Simulation summary

Within r2SCAN, ThSiS in I4/mmm, #139 is found to have a ΔH_f of -1.50 eV atom⁻¹. Li2CoSnO4 in I-4m2 was studied in r2SCAN+U, where its cell volume per atom equals 9.7 A^3/atom.